Calculated properties

hydroxylated α-cristobalite SiO2(101) (single silanols, 4.9 OH/nm²), C atom (in C9H23HfN3; bonded to 3 H and C; one of 3 alike) of the adsorbed product of the step O-Hf(NEtMe)3* + H → O-Hf(NEtMe)2(NMeCHMe)* + H2 (earlier: Hf(NEtMe)4 binds at O-H and loses NEtMe as HNEtMe), coverage 0.61 per nm² by r²SCAN on r²SCAN+rVV10 geometries (remark: the product may have lower forms) -> initial-state Bader charge of C (no core hole) -0.02 e, Bader charge on C in the core-hole state, including the charge of the hole -1.10 e, core-hole-induced increase in the adsorbate's Bader electron count (overestimates CT) 0.08, range of initial-state C 1s core-level shifts among like atoms (max − min) 0.29 eV
amorphous oxide with a metal composition of In:Ga:Zn = 2:1:1, O atom (bonded to 1 In and 2 Ga; 2.82 Å from the defect) at an O vacancy holding two H (charge 0; as two H on metals; the missing O was bonded to 3 In and 1 Zn; nearest metals In at 2.0 Å, In at 2.2 Å, In at 2.3 Å, Zn at 3.1 Å and Ga at 3.6 Å) by HSE06 on r²SCAN geometries (remark: such values missed their lab check; a learned potential made the glass) -> oxygen-17 quadrupolar coupling C_Q 5.04 MHz
Cu in Fm-3m, solute In on the (111) surface, unreconstructed, with the A step (close-packed, with a square microfacet), on the vicinal (557) surface with terraces 12.4 Å wide, one In per 7.6 Å of step, with In in place of a step-edge Cu atom by DFT-PBEsol -> height h above the ideal (unrelaxed) step edge 0.25 Å, lateral offset from the unrelaxed step edge toward the lower terrace 0.12 Å, nearest In–Cu separation 2.60 Å
hafnon (HfSiO4), (H_i + V_Si) complex, charge -3, atom: O with 1 H at 0.98 Å and 2 Hf at 2.04 to 2.16 Å, 1.0 Å from the defect by PBEsol ΔSCF on r²SCAN geometries (remark: such values missed their lab check) -> O 1s XPS chemical shift relative to the defect-free host -1.19 eV
amorphous InGaZnO4, O atom (bonded to 2 In and 1 Ga; 2.86 Å from the defect) at an O vacancy (charge +2; the missing O was bonded to 2 In and 1 Ga; nearest metals Ga at 2.1 Å, In at 2.5 Å, In at 2.5 Å, Ga at 2.6 Å and Ga at 3.3 Å) by LAK on r²SCAN geometries (remark: such values missed their lab check; a learned potential made the glass) -> oxygen-17 quadrupolar coupling C_Q 4.68 MHz
SnCl4 adsorbed on Ru(0001) bearing a monolayer H overlayer in fcc hollows, coverage 0.99 per nm², intact by r²SCAN+rVV10 -> shortest adsorbate-surface Cl(ads)···Ru(surf) contact (non-bonded) 3.91 Å, largest-magnitude change in Sn-Cl bond length on adsorption (signed) 0.003 Å
amorphous phase of Ga2O3, one H2O molecule, at one cell's bottleneck, centred 1.86 Å from the nearest atom of the undisturbed glass, closest contact H to O 1.37 Å by transition-state theory on r²SCAN+rVV10 (remark: not checked against measurements; a learned potential made the glass; for the intact gas, which may also react with the glass; the gas reacts beyond the saddle; one of the path's saddles is unconfirmed, so the barrier may be too low; uncertain by an order of magnitude or more; a real film may be far more permeable) -> base-10 logarithm of the gas permeability of that cell in mol/(m·s·Pa) at 25 °C in the dilute limit -53.4, base-10 logarithm of the gas permeability of that cell in mol/(m·s·Pa) at 200 °C in the dilute limit -39.8, base-10 logarithm of the gas permeability of that cell in mol/(m·s·Pa) at 400 °C in the dilute limit -32.9
one N atom replacing one O atom in amorphous In-Ga-Zn oxide (In:Ga:Zn atomic ratio 2:1:3), at an O site originally bonded to Ga at 1.78 Å, Zn at 1.88 Å, Zn at 1.97 Å by HSE06 (relaxed in HSE06) (remark: a learned potential made the glass; not checked against measurements, and a related check on crystals missed; one site in one model) -> energy change on filling the oxygen vacancy from ½N2 (charge 0 before and -1 after, Fermi level at the conduction band edge, negative if favourable) 0.99 eV, energy change on filling the oxygen vacancy from ½N2 (charge +2 before and -1 after, Fermi level at the conduction band edge, negative if favourable) 0.64 eV
Si44N62H26 supercell representing amorphous SiN:H with 20 at% H, reaction Si-N + H2O → Si-OH + H-N of one molecule with one Si-N bond, at one 1.79 Å bond picked for a low transition state and for a low product, with the attacked Si bonded to 1 H and 3 N, and the leaving N to 1 H and 2 Si at angles of 109° and 136° to the bond by transition-state theory on r²SCAN+rVV10 (remark: not checked against measurements; the glass is a bond-switching model; may be several orders of magnitude too high; no tunnelling or back reaction) -> decadic logarithm of the rate coefficient in s⁻¹ for a molecule in the site neighbouring the bond at 25 °C 2.5
OH- and NH-terminated β-Si3N4(0001) (6.0 OH/nm², 6.0 NH/nm²), reaction O-H* + Ru(cymene)(chd) → O-Ru(chd)(cymene·H)* (Ru(cymene)(chd) = (1,3-cyclohexadiene)(p-cymene)ruthenium), 1.50 nm² cell by optB88-vdW//r²SCAN+rVV10 (remark: r2SCAN+rVV10 missed its lab check on barriers; a lower path may exist; the saddle may be that of another motion; the slab has a lower form) -> activation barrier relative to the adsorbed state 1.48 eV, apparent barrier (transition state vs. separated reactants) 0.45 eV
gas-phase DEA reaction MoHF3 + e⁻ → MoF3⁻ + H by B2GP-PLYP-D3(BJ)//ωB97X-D3(BJ) (remark: not checked against measurements; a ground state's spin is unsure) -> minimum energy thermochemically required for the reaction at 0 K 1.16 eV
Pt grown pseudomorphically on Al(111) by DFT-PBEsol (remark: the same calculation in r2SCAN+rVV10 missed its lab check on wetting; the program warned about an electronic state) -> per-atom atomization energy of the first adsorbed monolayer, to free atoms and the bare substrate 7.23 eV
Al-doped rutile TiO2 with 1 Al replacing Ti and 1 interstitial H per 8 formula units, lowest arrangement found, (110) film clamped to the lattice of SnO2, space group P1 by DFT-PBEsol (remark: not checked against measurements) -> lowest Γ-point optical phonon frequency (25-atom cell, no LO-TO splitting) 55 cm-1, highest optical phonon frequency at q = 0 (25-atom cell, no non-analytical correction) 3080 cm-1
one magnesium atom incorporated in delta-phase Ni2Si at the silicon lattice site 0.6 Å below the (100) surface terminated by nickel, axes b < a < c by rev-vdW-DF2 -> height of the magnesium atom over the uppermost atoms of the pristine surface -0.14 Å, off-site relaxation distance of magnesium 0.54 Å, distance from the magnesium atom to its nearest nickel neighbor 2.48 Å, q_Bader(Mg) 1.39 e, maximum displacement of the host atoms 0.34 Å
GaAs, Nb_Ga, neutral, 2 unpaired electrons, 1e20 defects/cm³ by HSE06 (partly with r²SCAN force constants) + T-matrix and Boltzmann transport (remark: the same calculation in r2SCAN missed its lab check; leaves out scattering by the defect's spin or reorientation; from a small supercell, whose images affect the defect strongly) -> average inverse phonon lifetime due to defects at 0.5 THz 0.029 ns⁻¹, average inverse phonon lifetime due to defects at 1 THz 0.58 ns⁻¹, average inverse phonon lifetime due to defects at 1.5 THz 4.8 ns⁻¹, average inverse phonon lifetime due to defects at 2 THz 58 ns⁻¹, average inverse phonon lifetime due to defects at 3 THz 30 ns⁻¹, average inverse phonon lifetime due to defects at 4 THz 2.6 ns⁻¹
amorphous oxide with a metal composition of In:Ga:Zn = 5:1:3, Ga atom (bonded to 4 O at 1.83 to 1.87 Å), defect-free, quenched sample 1 by r²SCAN with semicore states (remark: such values missed their lab check; a learned potential made the glass) -> ⁷¹Ga quadrupolar coupling constant C_Q 18.7 MHz
unsupported 3-cation-layer ZrO2 (201) slab cleaved from the antipolar Pbca phase, indexed on a 10.1 × 5.3 × 5.1 Å cell, bare by one-shot HSE06 on r²SCAN+rVV10 orbitals and geometries (remark: not checked against measurements) -> bulk energy of the parent phase with respect to monoclinic P21/c bulk 54.5 meV per cation
the gas-phase reaction HfCp2Cl2 + Si(NH2)4 → Hf(NHSi(NH2)3)CpCl2 + CpH, second reactant: a molecular model of an amino group; surface modeled: silicon nitride by PW6B95-D3(BJ)//ωB97X-D3(BJ) (remark: not checked against measurements; the new group bends back onto the metal, which a surface may not allow) -> ΔH_rxn at 298 K 14.5 kJ/mol
zinc-blende GaP in F-43m, vacancy of Ga next to a vacancy of P, charge -3, spin 1/2, about Cs symmetry, nucleus: Ga with 3 P at 2.39 to 2.41 Å, with the most spin by DD-PBE0 on HSE06 geometries (remark: the isotropic part lacks core polarization) -> isotropic hf interaction constant a of ⁶⁹Ga 2231 MHz, anisotropic part (A∥ − a_iso)/2 of the ⁶⁹Ga hyperfine interaction 67.7 MHz
cubic Pd in Fm-3m, indium as a solute on the (111) face, unreconstructed, with the B step (close-packed, with a triangular microfacet), on the vicinal (332) surface with terraces 12.7 Å wide, one In per 8.2 Å of step, with In in place of a top-layer Pd atom in the terrace's middle by DFT-PBEsol (remark: converged only to about 0.04 eV) -> work-function shift Δφ with respect to the clean surface -0.03 eV
Si2N2O in Cmc21, Sn on Si's site, net spin 1 μB at charge -1 and 0 μB at charge -2 by HISS (remark: one charge is never the lowest (negative U); this method missed its lab check) -> transition level ε(-1/-2) measured from the VBM 5.09 eV, transition level ε(-1/-2) measured down from the CBM 2.34 eV
amorphous gallium zinc oxide (Ga:Zn = 1:1 in atomic ratio) with interstitial hydrogen, mean over sites by hybrid DFT (HSE06) (remark: a learned potential made the glass; not checked against measurements; the RPA puts such levels lower in energy) -> conduction band minimum minus the (+1/-1) transition level (hydride centers only at charge -1) -0.34 eV
oxygen atom at a regular site near the amorphous SiO2/amorphous InGaZnO4 interface, 3.1 Å into the amorphous InGaZnO4 from interface 2, total charge +1, reaction: O-H → H on another O, sought towards the channel's middle by DFT (r2SCAN) (remark: one path at one site in one model; not checked against measurements) -> backward barrier 0.08 eV
the gas-phase reaction ScCp2(NH2) → ScCp2 + NH2 by a collision-limit estimate on ωB97M(2)//PBE0-D3(BJ) (remark: not checked against measurements) -> upper bound on log10(k∞/s⁻¹) at 200 °C -25.6, upper bound on log10(k∞/s⁻¹) at 300 °C -17.9, upper bound on log10(k∞/s⁻¹) at 400 °C -12.6
amorphous oxide with a metal composition of In:Ga:Zn = 2:2:1, O atom (bonded to 3 Ga; 3.20 Å from the defect) at interstitial H (charge +1; as a hydroxyl; nearest metals Zn at 2.3 Å, Zn at 2.5 Å, In at 2.7 Å, Ga at 2.9 Å and Ga at 3.0 Å) by DFT (r2SCAN) (remark: not checked against measurements; a learned potential made the glass; includes a lasting rearrangement of the glass; without the cell's charged background, about 0.2 eV higher per unit of positive charge; with the core hole its sign may differ) -> initial-state O 1s binding energy relative to the average for oxygen in the defect-free film 0.77 eV, initial-state O 1s core-level shift (CLS) from the same atom's binding energy in the pristine structure 0.22 eV
5-layer stack of BN in Ab Bc Ca Ab Ba stacking, sites lettered from the bottom, anions in capitals by optB86b-vdW (remark: not checked against measurements) -> change in average atomic-site electrostatic potential from layer 1 to layer 2 (numbered from the bottom up) 163.1 mV, change in average atomic-site electrostatic potential from layer 2 to layer 3 (numbered from the bottom up) 147.1 mV, change in average atomic-site electrostatic potential from layer 3 to layer 4 (numbered from the bottom up) 142.9 mV, change in average atomic-site electrostatic potential from layer 4 to layer 5 (numbered from the bottom up) -19.2 mV
P63mc phase of ZnO incorporating 2.6×10²¹ Ge atoms per cm³ in place of 6.25% of its Zn atoms, periodic array of neutral dopants, at the undoped r2SCAN lattice, site symmetry 3m by DFT (r2SCAN) (remark: not checked against measurements) -> average bond length around Ge 2.135 Å, d_min(Ge–NN) 1.978 Å, longest Ge nearest-neighbor bond length 2.607 Å, magnitude of the Ge off-centring from the lattice site 0.11 Å, mean nearest-neighbour distance at the substitution site in the pristine host 1.973 Å
amorphous oxide with a metal composition of In:Ga:Zn = 1:1:2, O atom (bonded to 2 In and 1 Ga; 3.38 Å from the defect) at an O vacancy holding one H (charge +1; as H on metal; the missing O was bonded to 2 In and 2 Zn; nearest metals Zn at 1.9 Å, In at 2.1 Å, In at 2.5 Å, Zn at 3.0 Å and Ga at 3.4 Å) by DFT (r2SCAN) (remark: such values missed their lab check; a learned potential made the glass) -> oxygen-17 quadrupolar coupling C_Q 3.59 MHz, η (EFG) 0.78
Nb substituting for one Ni atom at a depth of 0.7 Å in Si-terminated NiSi2(111) by rev-vdW-DF2 (remark: this method missed its lab check on pure metals; reference state: a whole plane shifted sideways, so it may depend on the slab's size) -> E_seg (vs. equivalent site 3.8 Å deep, negative when this site is preferred) -0.95 eV
Cu2O(100) with 5.6×10¹⁴ cm⁻² bridging OH (copper native oxide model), reaction CoCp2 → Co(C5H5)* + C5H5* (CoCp2 = bis(cyclopentadienyl)cobalt), 1.43 nm² cell by HSE06-D3(BJ)//r²SCAN+rVV10 (remark: r2SCAN+rVV10 missed its lab check on barriers; a higher saddle may lie on the way; a lower path may exist; a spin crossing wasn't calculated; its electronic state is in doubt) -> activation barrier relative to the adsorbed state 1.52 eV, apparent barrier (transition state vs. separated reactants) 0.69 eV
zinc blende AlP, F_P, neutral, F relaxed off the site, like an interstitial beside a vacancy, 1e20 defects/cm³ by HSE06 (partly with r²SCAN force constants) + T-matrix and Boltzmann transport (remark: the same calculation in r2SCAN missed its lab check) -> reduction in lattice thermal conductivity at 300 K 59 %, thermal resistivity increment ΔW (300 K) 14 m K/kW
gas-phase dissociative ionization e⁻ + SiH3(OiPr) → SiH2(OiPr)⁺ + H + 2 e⁻ by B2GP-PLYP-D3(BJ)//ωB97X-D3(BJ) (remark: not checked against measurements) -> minimum energy thermochemically required for the reaction at 0 K 10.53 eV